A Zn atom (bonded to 4 O; 3.43 Å from the defect) at interstitial H (charge -1; as H on metal; nearest metals Zn at 1.6 Å, Zn at 1.6 Å, Zn at 2.8 Å, Zn at 2.9 Å and Zn at 3.2 Å) in a-GaZnO (Ga:Zn = 1:5) was studied in HSE06 on r2SCAN geometries (remark: such values missed their lab check; a learned potential made the glass; usually not the lowest form at this charge; includes a lasting rearrangement of the glass), where its C_Q(⁶⁷Zn) equals 25.3 MHz.
A Zn atom (neighbours O at 1.97, 2.03, 2.03, 2.12 and 2.31 Å; nearest metal Zn at 2.99 Å; 2.79 Å from the defect) at an O vacancy (charge +2; the missing O was bonded to 4 In; nearest metals In at 2.3 Å, In at 2.4 Å, In at 2.4 Å, Zn at 2.8 Å and In at 3.3 Å) in a-InGaZnO (In:Ga:Zn = 1:1:2) was studied in HSE06 on r2SCAN geometries (remark: such values missed their lab check; a learned potential made the glass; includes a lasting rearrangement of the glass), where its C_Q(⁶⁷Zn) equals -16.0 MHz and its asymmetry ηQ of the quadrupole coupling tensor equals 0.69.
Within HSE06 on r2SCAN geometries, a Zn atom (bonded to 5 O; to 4 O without the defect; 2.38 Å from the defect) at interstitial H (charge -1; as a hydroxyl; nearest metals Zn at 2.2 Å, Zn at 2.4 Å, Zn at 2.4 Å, Zn at 2.4 Å and Zn at 2.7 Å) in a-GaZnO (Ga:Zn = 1:2) (remark: such values missed their lab check; a learned potential made the glass; metals trap two of the electrons, and in HSE06 such forms are almost never as stable as charge +1; includes a lasting rearrangement of the glass) is found to have a C_Q(⁶⁷Zn) of 15.3 MHz.
A Zn atom (bonded to 5 O; 2.95 Å from the defect) at interstitial H (charge -1; as H on metal; nearest metals Zn at 1.7 Å, Zn at 1.7 Å, Zn at 2.6 Å, Zn at 2.7 Å and Zn at 2.9 Å) in a-InZnO (In:Zn = 1:2) was studied in r²SCAN (remark: such values missed their lab check; a learned potential made the glass; usually not the lowest form at this charge; includes a lasting rearrangement of the glass; the sign means little, as η is near 1), where its C_Q(⁶⁷Zn) equals -18.3 MHz and its asymmetry ηQ of the quadrupole coupling tensor equals 0.96.
Within HSE06 on r2SCAN geometries, a Zn atom (bonded to 4 O; 2.31 Å from the defect) at interstitial H (charge -1; as a hydroxyl; nearest metals Zn at 2.3 Å, Zn at 2.3 Å, Zn at 2.5 Å, Zn at 2.6 Å and Zn at 2.8 Å) in amorphous In-Ga-Zn oxide (In:Ga:Zn = 2:1:3) (remark: such values missed their lab check; a learned potential made the glass; metals trap two of the electrons, and in HSE06 such forms are almost never as stable as charge +1; includes a lasting rearrangement of the glass) is found to have a C_Q(⁶⁷Zn) of -23.3 MHz.
A Zn atom (bonded to 4 O; 3.77 Å from the defect) at an O vacancy with one H 2.7 Å away (charge -1; as H on metal; the missing O was bonded to 4 Zn; the metals nearest to the vacant site are Zn at 1.6 Å, Zn at 1.7 Å, Zn at 1.7 Å, Zn at 2.8 Å and Zn at 3.1 Å) in a-InZnO (In:Zn = 1:5) was studied in LAK on r2SCAN geometries (remark: such values missed their lab check; a learned potential made the glass; metals trap two of the electrons, and in HSE06 such forms are almost never as stable as charge +1), where its C_Q(⁶⁷Zn) equals 22.2 MHz.